Compound & Space group & Method & Computed band gap E_g [eV] \\
\hline
C4H4S2 & P21 & LDA & 1.78 \\